Formula, Symmetry, Theory, Mean Bader basin volume (Mg) [Å³], Mean Bader basin volume (Rh) [Å³], Mean Bader basin volume (Pd) [Å³], Mean Bader basin volume (Sn) [Å³]
hexagonal Sn3PdRh2Mg3, "P-62m, No. 189", DFT (r2SCAN), 5.8, 23.0, 26.6, 23.6